First-principles data

With r2SCAN+rVV10, we obtain for KP₂PdRb(010) surface [Cmcm] an ionization energy of 1.4 eV.
Calculations on BiLiTe₂(101) surface [I4₁/amd] with r2SCAN+rVV10 yield an ionization energy of 5.1 eV.
Calculations on K₃N₃W(100) surface [Cmcm] with DFT-r2SCAN yield an ionization energy of 1.6 eV.
With r2SCAN+rVV10, we obtain for F₁₂S₂Si(0001) surface [R3̄] an ionization energy of 8.0 eV.
With DFT-r2SCAN, we obtain for Ga₃GeMgN₅(011) surface [C222₁] an ionization energy of 5.6 eV.
With DFT-r2SCAN, we obtain for the (001) surface of Tm3O4F [C2/m] (remark: 4f levels left out) an ionization energy of 6.5 eV.
Calculations on NiO₃Sr(110) surface [C2/c] (nonmagnetic calculation) with r2SCAN+rVV10 yield an ionization energy of 4.8 eV.
With r2SCAN+rVV10, we obtain for CaPb₄Se₅(110) surface [P4/nmm] an ionization energy of 4.7 eV.
Calculations on Ge₃S₈Si(001) surface [P2₁/m] with r2SCAN+rVV10 yield an ionization energy of 6.3 eV.
Calculations on the (110) surface of Cs2CdGeTe4 [I-42m] with r2SCAN+rVV10 yield an ionization energy of 3.1 eV.
Calculations on the (001) surface of InSn2Br5 [I4/mcm] with r2SCAN+rVV10 yield an ionization energy of 6.1 eV.
With DFT-r2SCAN, we obtain for CaGaN₃Ti(010) surface [Cc] an ionization energy of 4.3 eV.
With DFT-r2SCAN, we obtain for CdO₁₁V₄(010) surface [Cmcm] an ionization energy of 8.8 eV.
Calculations on AlInMgO₈Zn₄(001) surface [P2₁/c] with DFT-r2SCAN yield an ionization energy of 6.0 eV.
Calculations on O₆SnTa₂(100) surface [C2/c] with DFT-r2SCAN yield an ionization energy of 5.4 eV.
Calculations on monoclinic Lu₂O₃(201̄) surface [C2/m] with DFT-r2SCAN yield an ionization energy of 6.5 eV.
With DFT-r2SCAN, we obtain for the (0001) surface of ZnNi3O7 [R-3] (no spin) an ionization energy of 7.6 eV.
With DFT-r2SCAN, we obtain for NaP₂PrS₆(100) surface [P2₁/c] (remark: 4f levels left out) an ionization energy of 6.3 eV.
Calculations on the (130) surface of BeGeN2 [Pmc21] with DFT-r2SCAN yield an ionization energy of 6.0 eV.
With DFT-r2SCAN, we obtain for Al₃CuSb₂Te₂(001) surface [P4̄m2] an ionization energy of 5.5 eV.
Calculations on the (010) surface of CuVF6 [P-1] with DFT-r2SCAN yield an ionization energy of 7.4 eV.
Calculations on the (010) surface of TlAu2InTe4 [I222] with DFT-r2SCAN yield an ionization energy of 5.7 eV.
With DFT-r2SCAN, we obtain for the (110) surface of Ga4Al2P4S3 [Imm2] an ionization energy of 6.3 eV.
With r2SCAN+rVV10, we obtain for In₃Nd₂O₉Y(112̄0) surface [P6₃cm] (remark: 4f levels left out) an ionization energy of 5.9 eV.
With DFT-r2SCAN, we obtain for the (010) surface of PbCuScS3 [Cmcm] an ionization energy of 4.1 eV.
Calculations on the (10-12) surface of DyCu2BS4 [P3121] with DFT-r2SCAN (remark: 4f levels left out) yield an ionization energy of 5.5 eV.
With DFT-r2SCAN, we obtain for CaInLiPbSe₄(110) surface [Imma] an ionization energy of 5.2 eV.
With r2SCAN+U, we obtain for Ga₂Ge₂Ni₂O₉(0001) surface [P3̄c1] an ionization energy of 6.1 eV.
Calculations on famatinite AlAs₄Ga₃(102) surface with DFT-r2SCAN yield an ionization energy of 5.3 eV.
Calculations on CuO₆Y₃(11̄0) surface [P1̄] with r2SCAN+U yield an ionization energy of 6.2 eV.
With r2SCAN+rVV10, we obtain for Br₇I₃Li₂O₈W₄(100) surface [P1̄] an ionization energy of 6.2 eV.
With DFT-r2SCAN, we obtain for Cu₃Te₄V(001) surface [I4̄c2] an ionization energy of 4.6 eV.